Simulation summary

Al (Fm-3m), substitutional-interstitial W-N pair (W on the Al site), 108-site supercell, pair separation 4.29 Å, 1 common host neighbor, N coordinated by 4 Al | r2SCAN meta-GGA (remark: not checked against measurements; the interaction reaches far, so further shells and periodic images may matter; may not be converged with the k-mesh) | E_b (positive if bound) 0.114 eV
one Cr atom on free-standing graphene with a 21.8° tilt boundary of pentagons and heptagons | RPBE on r2SCAN+rVV10 geometries (remark: the same calculation in r2SCAN+rVV10 missed its lab check) | binding energy at the most stable site, relative to the free atom (positive = bound) 0.22 eV | E_TS (through-sheet penetration, free atom = 0) 4.06 eV | energy at the most stable site relative to an adatom on the pristine sheet -0.27 eV | relative energy of the pass-through transition state (zero: adatom on pristine sheet) 4.02 eV
single Cs atom on freestanding monolayer h-BN with a single B vacancy whose 3 rim atoms are exchanged for O | r2SCAN+rVV10 (remark: this method missed its lab check) | binding energy at the most stable site, relative to the free atom (positive = bound) 0.52 eV | E_TS (through-sheet penetration, free atom = 0) 6.80 eV | E_f at the lowest-energy site (μ_Cs = bulk Cs) 0.26 eV | energy of the penetration transition state referenced to bulk Cs 7.58 eV | energy at the most stable site relative to an adatom on the pristine sheet -0.24 eV | relative energy of the pass-through transition state (zero: adatom on pristine sheet) 7.08 eV
isolated Mn atom on defective free-standing ML InSe (one V_Se, upper face) | rev-vdW-DF2 on r2SCAN+rVV10 geometries (remark: the same calculation in r2SCAN+rVV10 missed its lab check) | binding energy at the most stable site, relative to the free atom (positive = bound) 2.92 eV | E_TS (through-sheet penetration, free atom = 0) -1.34 eV | energy at the most stable site relative to an adatom on the pristine sheet -2.10 eV | relative energy of the pass-through transition state (zero: adatom on pristine sheet) -0.51 eV